First-principles data

ωB97M-V//ωB97X-D3(BJ) predicts that the gas-phase dissociation HfF4(SMe2)⁺ (in loosely held pieces) → HfF4 + Me2S⁺ (remark: not checked against measurements) has a dissociation energy at 0 K of 0.27 eV.
ωB97M-V//ωB97X-D3(BJ) predicts that formation of the F⁺ fragment ion from gaseous WF4⁺ by neutral loss of WF3 (remark: not checked against measurements; a ground state's spin is unsure) has a dissociation energy at 0 K of 13.87 eV.
ωB97M-V//ωB97X-D3(BJ) predicts that the gas-phase dissociation BiPh3⁻ → BiPh2⁻ + Ph (remark: not checked against measurements; the ion is at best metastable) has a dissociation energy at 0 K of 1.14 eV.
ωB97M-V//ωB97X-D3(BJ) gives formation of the H⁺ fragment ion from gaseous SnHI2⁺ by neutral loss of SnI2 (remark: not checked against measurements) a dissociation energy at 0 K of 7.08 eV.